* Rb3Y2ZrS6 [C2/m, no. 12]: r2SCAN+rVV10 E_form -2.01 eV atom⁻¹
* Sr2CuGa3Sn4 [P-4m2, no. 115]: r2SCAN meta-GGA E_form -0.32 eV atom⁻¹
* La4IrPTe2 [P2/m, no. 10]: r2SCAN+rVV10 E_form -1.58 eV atom⁻¹
* La5Co2Zn [I4/mcm, no. 140]: r2SCAN meta-GGA E_form -0.05 eV atom⁻¹
* Fe2Co3Pt4 [C2/m, no. 12]: r2SCAN meta-GGA E_form -0.22 eV atom⁻¹
* Li6Gd(BO3)3 [P21/c, no. 14]: r2SCAN meta-GGA E_form -2.65 eV atom⁻¹
* FeCoAl2 [I4/mmm, no. 139]: r2SCAN meta-GGA E_form -0.37 eV atom⁻¹
* Cs6TlAs3 [P21/m, no. 11]: r2SCAN+rVV10 E_form -0.55 eV atom⁻¹